clean (-111)-oriented monoclinic HfO2 surface, surface Hf atom (bonded to 6 O, and to O of the adsorbate; 1.3 Å below the adsorbate-free surface's top heavy atom) beside intact adsorbed EtCOOH, θ = 0.76 nm⁻² | r2SCAN ΔSCF on r2SCAN+rVV10 geometries (remark: its lab check passed, but had no case like this; its calibration, in a metal, may not carry over; at best metastable, as a reacted form is lower; a bond of the surface opens; less sure for a transition metal in a compound) | E_B(Hf 4f7/2) (adsorbate-free surface E_vac = 0, calibrated to one experimental line) 21.67 eV